Calculated properties

With HSE, we obtain for the complex formed by a substitutional Mn impurity at the Ga site and a substitutional Ge impurity at the Ga site in alpha-gallium mononitride (charge +1, spin 2, about C1 symmetry, nucleus: Ga with 4 N at 1.94 to 1.97 Å, 3.18 Å from the atom with the most spin) (remark: the isotropic part lacks core polarization) a ⁶⁹Ga isotropic hyperfine coupling of 17.7 MHz and a dipolar hyperfine coupling T(⁶⁹Ga) (A∥ = A_iso + 2T) of 1.25 MHz.
Calculations on a substitutional Pd impurity at the In site in zinc blende indium monophosphide (N↑ − N↓ equivalent to 2 μB at q = +1 and 3 μB at q = 0) with HSE (remark: the same atoms are lower as another defect; the spin is unsure; such values missed their lab check) yield a Franck–Condon relaxation energy in charge state +1 after a vertical transition from charge state 0 of 0.10 eV, a HR factor, q = +1, starting at the q = 0 geometry of 6.0, an effective vibrational energy ħΩ of the charge +1 state along the +1/0 configuration coordinate of 13 meV, a Franck–Condon relaxation energy in charge state 0 after a vertical transition from charge state +1 of 0.12 eV, a HR factor, q = 0, starting at the q = +1 geometry of 7.0 and an effective vibrational energy ħΩ of the charge 0 state along the +1/0 configuration coordinate of 15 meV.
With HSE, we obtain for the complex formed by a substitutional Ti impurity at the Hf site and Si on the Hf site in hafnium(IV) silicate (HfSiO4) (I41/amd) (charge -1, spin 1/2, about Cs symmetry, nucleus: Si with 5 O at 1.69 to 1.94 Å and 1 Si at 2.55 Å, part of the defect, 3.31 Å from the atom with the most spin) (remark: the isotropic part lacks core polarization) an eigenvalue of A(²⁹Si) closest to zero of -2.82 MHz, a middle principal silicon-29 HFC value by magnitude of -3.20 MHz and a ²⁹Si HF tensor principal value A_ii (largest in magnitude) of -5.29 MHz.
With r2SCAN on HSE06 geometries, we obtain for the complex formed by a substitutional Ti impurity at the Hf site and a substitutional Sc impurity at the Hf site in baddeleyite-type hafnium dioxide (charge 0, spin 1/2, about C1 symmetry, nucleus: O with 3 Hf at 2.05 to 2.20 Å, 2.6 Å from the atom with the most spin) (remark: a lower, rearranged state exists; in a test radical the isotropic part was over 25% off the all-electron value) an isotropic hyperfine parameter a for ¹⁷O of -21.4 MHz and an A_dip(¹⁷O) (A∥ = A_iso + 2A_dip) of -17.9 MHz.
Calculations on the ligand transfer F* + Hacac → acac* + HF, which hands acac to a top Ga atom (originally bonded to 6 F) on GaF3(01-12) surface at a six-coordinate site (2.01 nm² surface cell) with r2SCAN+rVV10 yield a ΔZPE_ads (before reaction) of 0.04 eV and a zero-point energy correction to the reaction energy, from separated reactants to separated products of -0.09 eV.
With rev-vdW-DF2, we obtain for the reaction HfH(cyclo[CCHCHCHCH])Cl* → HfH(cyclo[CCHCHCHCH])* + Cl* on Hf/N-terminated HfN(100) (remark: this method puts whole depositions too far uphill) a reaction energy at infinite separation of the adsorbed species of 0.71 eV.
Calculations on F on N's site with added H near the interface of SiO2 on the polar faces of GaN (3.2 Å into the GaN from interface 1, the Ga face, (0001), of GaN against SiO2) with r²SCAN (remark: one site in one model; its depth differs with its charge; not checked against measurements) yield an energy gain on capture of a free H atom (positive if bound) without change of the charge state +2 of 0.28 eV and an energy gain on capture of a free H atom (positive if bound) without change of the charge state +1 of 2.79 eV.
Calculations on a Zn vacancy in zinc blende ZnS (N↑ − N↓ equivalent to 0 μB at q = 0 and 1 μB at q = -1) with HISS (remark: one charge is never the lowest (negative U); such values missed their lab check) yield a Franck–Condon relaxation energy in charge state -1 after a vertical transition from charge state 0 of 2.65 eV.
With HSE, we obtain for N on O's site next to Zn on Al's site in α-Al2O3 (R-3c) (charge -1, spin 1/2, about C1 symmetry, nucleus: O with 4 Al at 1.85 to 1.99 Å, 2.63 Å from the atom with the most spin) an isotropic hyperfine parameter a for ¹⁷O of -11.4 MHz, an A_dip(¹⁷O) (A∥ = A_iso + 2A_dip) of -5.84 MHz, a nuclear quadrupole coupling constant of ¹⁷O of 2.35 MHz, a η_Q of 0.52, a net spin within the atom's Voronoi cell of 0.033 electrons and a spin-up minus spin-down s occupation in the atom's PAW sphere of 0.002 electrons.
Calculations on the band of the Si-N stretch of NH2 bonded to Si (the higher in wavenumber of 2 such; 2 modes per cell) at the reacting site after the step N-H* + Hf(NMe2)4 → N-Hf(NMe2)3* + HNMe2 on β-Si3N4(0001) surface terminated with 6.0 NH2 and 6.0 NH per nm² (cell area 1.5 nm²) with rev-vdW-DF2 (remark: not checked against measurements; the product may have lower forms) yield an IR intensity per cell from the dynamic dipole normal to the surface of 13 km/mol.
Calculations on the band of the antisymmetric Rh-N stretch of NH bonded to N and two Rh (one mode per cell) at the reacting site after the step N2H4 → NHNH2* + H* (N2H4 dissociates at a bond to H) on pristine Rh(111) (cell area 1.0 nm²) with rev-vdW-DF2 (remark: not checked against measurements; the product may have lower forms) yield an IR intensity per cell from the dynamic dipole normal to the surface of 0.0 km/mol.
Calculations on a Mg atom (in C5H5Mg; bonded to 5 C, and to 2 Cl of the surface) of reacted MgCp2 (turned into C10H10ClMg (with Cl from the slab, on Cl and Si)) on dimerized (100) surface of Si0.5Ge0.5 with (2×1) periodicity and one chlorine atom adsorbed on each dimer atom (0.82 nm⁻² coverage) with PBEsol ΔSCF on r2SCAN+rVV10 geometries (remark: its lab check passed, but had no case like this; one random arrangement of the alloy; its calibration, in a metal, may not carry over; other products may be lower) yield a Mg 2p3/2 binding energy (referenced to the vacuum level of the adsorbate-free surface, calibrated to one measured line) of 56.00 eV.
Calculations on gaseous Ti(OH)2Br2 with ωB97X-D3(BJ) yield a μ of 0.85 D.
With r²SCAN, we obtain for an O atom (bonded to 3 In; 2.44 Å from the defect) at interstitial H (charge -1; as a hydroxyl; nearest metals Zn at 2.3 Å, Zn at 2.4 Å, In at 2.8 Å, Zn at 3.0 Å and In at 3.0 Å) in a-In-Zn-O (cation ratio In:Zn = 1:2) (remark: such values missed their lab check; a learned potential made the glass; it may ionize in a larger cell; metals trap two of the electrons, and in HSE06 such forms are almost never as stable as charge +1) a NQCC C_Q for ¹⁷O of 5.79 MHz and an asymmetry parameter η of the electric field gradient tensor of 0.10.
Calculations on a bilayer heterojunction with a ZrSe2 top layer and a polar CuBiP2Se6 bottom layer ((√3×√3)R30° on (1×1), polar layer strained to fit, with ZrSe2 on its Cu-free face and its dipole pointing away from that face) with r2SCAN+rVV10 (remark: not checked against measurements) yield a VBM vs. top-side vacuum level at Γ (supercell, folded BZ) of -6.016 eV, a fraction of the VBM state localized on layer 1 from the bottom of 2 %, a fraction of the VBM state localized on layer 2 from the bottom of 98 %, a conduction band minimum relative to the vacuum above, at M in the supercell's folded zone of -5.164 eV, a layer-resolved CBM weight (layer 1, numbered bottom to top) of 2 % and a layer-resolved CBM weight (layer 2, numbered bottom to top) of 98 %.
Calculations on an O atom (bonded to 2 In and 2 Zn at 1.96 to 2.28 Å) in a-In-Zn-O (cation ratio In:Zn = 1:3) (quenched structure 7, no defects) with r2SCAN with semicore states (remark: such values missed their lab check; a learned potential made the glass) yield a NQCC C_Q for ¹⁷O of 2.98 MHz.